Calculated properties

- InGaZnO4 in the amorphous state, reaction Ga-O + H2 → Ga-H + H-O of one molecule with one Ga-O bond, at one 2.01 Å bond picked as typical, with the attacked Ga bonded to 5 O, and the leaving O to 2 Ga and 2 Zn at angles of 89°, 106° and 126° to the bond, with the molecule beside it, before it reacts: r²SCAN+rVV10 (remark: a learned potential made the glass; other bonds change too) distance of the departing oxygen atom from the attacked gallium atom 3.26 angstrom, internuclear distance r between the target gallium and the molecule's hydrogen atom that attacks it 2.20 angstrom, H(attacking)–H(transferred) distance 0.75 angstrom, O···H distance (leaving atom to transferred atom) 2.07 angstrom
- Ga2O3 in the amorphous state, reaction Ga-O + H2O → Ga-OH + H-O of one molecule with one Ga-O bond, at one 1.84 Å bond picked as typical, with the attacked Ga bonded to 4 O, and the leaving O to 3 Ga at angles of 114° and 114° to the bond, in the product: r²SCAN+rVV10 (remark: a learned potential made the glass; other bonds change too; the attacked bond doesn't fully break) distance of the departing oxygen atom from the attacked gallium atom 1.91 angstrom, Ga–O distance (attacked atom to the molecule's O) 1.95 angstrom, d(O_molecule–H_transferred) 3.55 angstrom, O···H distance (leaving atom to transferred atom) 1.00 angstrom